Calculated properties

Compound & Symmetry & Case & Functional & Remark & Result \\
\hline
wurtzite AlN doped with 8.33% Lu on the cation sites & - & (0001) film at -1% biaxial strain, one quasi-random Al44Lu4N48 cell & HSE06 on r2SCAN+rVV10 geometries & this method missed its lab check & calculated energy gap (counting any defect levels) 5.3 eV \\
GaAs & F-43m, #216 & As-site C at a perfect (undissociated) screw dislocation, Burgers vector 1/2⟨110⟩, line along ⟨110⟩, core structure: glide set, reconstructed with a double period, one defect per 16.0 Å of line & dielectric-dependent r2SCAN hybrid on r2SCAN geometries & the same calculation in r2SCAN missed its lab check in Si & segregation energy to the dislocation for charge state -1, sign chosen so that positive means attraction 0.28 eV \\